triclinic RbCuAuBr6 in P1, no. 1; DFT-HSE06; calculated electronic band gap 1.87 eV